r2SCAN+rVV10 gives tricarbonyl(trimethylenemethane)ruthenium adsorbed on a full inhibitor layer of (dimethylamino)trimethylsilane (bound by SiMe3(NMe2) → SiC5H14N* + ½ H2; 2.0 per nm²) on bare Cu(100) (1.01 nm² cell) a closest-contact distance r_min from adsorbate H to inhibitor H of 2.14 Å, a vertical distance of the precursor's Ru above the undisturbed layer's highest heavy atom of 1.4 Å and a net Bader charge of the adsorbed molecule of -0.04 e.